DFT results

orthorhombic Cs2CoO3 [#64], (001) surface, a half layer of O termination above Co, from the bulk band edges by r2SCAN+U -> VBM depth below vacuum 4.5 eV